Calculated properties

crystal; case; method; remark; result
Ge; C interstitial migration, path: the lowest for long-range travel, charge 0; DFT-PBEsol; -; diffusion energy barrier 0.72 eV
gas-phase reaction BaCp2 → BaCp + Cp; -; a collision-limit estimate on ωB97M-V//PBE0-D3(BJ); not checked against measurements; "upper limit of log10 k∞ (k∞ in s⁻¹) at 200 °C -24.1; upper limit of log10 k∞ (k∞ in s⁻¹) at 300 °C -16.7; upper limit of log10 k∞ (k∞ in s⁻¹) at 400 °C -11.5"